First-principles data

methylated amorphous SiO2 (a model of SiOCH), with 2.8 Si-CH3 and 1.4 OH per nm², reaction [C2H3O2]* + Hf(NMe2)4 → NMe2* + [C2H3O2]Hf(NMe2)3 (Hf(NMe2)4 = tetrakis(dimethylamido)hafnium) at a full inhibitor layer of acetic acid (bound by AcOH + OH* → C2H3O2* + H2O; 0.7 per nm²), 1.45 nm² cell / r2SCAN+rVV10 (remark: an unconfirmed saddle; one patch of a glass that a learned potential made; the slab may have a lower form) / reacting Hf-O distance at the transition state: 2.74 Å / reacting N-Si distance at the transition state: 2.51 Å / reacting Hf-N distance at the transition state: 2.15 Å / reacting O-Si distance at the transition state: 1.73 Å
w-CoO(0001) with a bridging OH density of 5.7 × 10¹⁴ cm⁻² (Co native oxide model), reaction HfCl4 → HfCl3* + Cl* at a full inhibitor layer of acetylacetone (enol) (bound by Hacac + OH* → C5H7O2* + H2O; 2.8 per nm²), 1.40 nm² cell / r2SCAN+rVV10 (remark: an unconfirmed saddle) / reacting Hf-O distance at the transition state: 1.88 Å / reacting Cl-Co distance at the transition state: 2.31 Å / reacting Hf-Cl distance at the transition state: 3.22 Å
amorphous Si3N4 surface with 4.3 NH2 nm⁻² and 4.3 NH nm⁻², reaction [C5H7O2]* + HfCp(OMe)3 → OMe* + [C5H7O2]Hf(C5H5)(OMe)2 (HfCp(OMe)3 = (cyclopentadienyl)trimethoxohafnium) at a full inhibitor layer of acetylacetone (enol) (bound by Hacac + NH2* → C5H7O2* + NH3; 3.4 per nm²), less one molecule per cell,, 1.16 nm² cell / r2SCAN+rVV10 (remark: an unconfirmed saddle; one patch of a glass that a learned potential made; the slab has a lower form) / reacting Hf-O distance at the transition state (shorter of two): 2.17 Å / reacting Hf-O distance at the transition state (longer of two): 3.29 Å / reacting O-Si distance at the transition state (shorter of two): 1.85 Å / reacting O-Si distance at the transition state (longer of two): 2.59 Å
Cu2O(100) surface bearing 5.6 bridging OH groups per nm², representing the native oxide of copper, reaction Hf(NMe2)4 → Hf(NMe2)3* + NMe2* (Hf(NMe2)4 = tetrakis(dimethylamido)hafnium) at a full inhibitor layer of 3-hexyne (bound by hexyne + H* → C6H11*; 2.8 per nm²), 1.43 nm² cell / r2SCAN+rVV10 (remark: an unconfirmed saddle) / reacting Hf-O distance at the transition state: 2.95 Å / reacting N-Cu distance at the transition state: 2.19 Å / reacting Hf-N distance at the transition state: 2.17 Å
clean Cu(111) surface, reaction [CH3O3S]* + HfCl4 → Cl* + [CH3O3S]HfCl3* at a full inhibitor layer of methanesulfonic acid (bound by MeSO3H → CH3SO3* + ½ H2; 5.4 per nm²), 1.48 nm² cell / r2SCAN+rVV10 (remark: the reference layer relaxed to a lower form) / reacting Hf-O distance at the transition state: 3.44 Å / reacting Hf-Cl distance at the transition state: 2.37 Å / reacting Cl-Cu distance at the transition state: 3.35 Å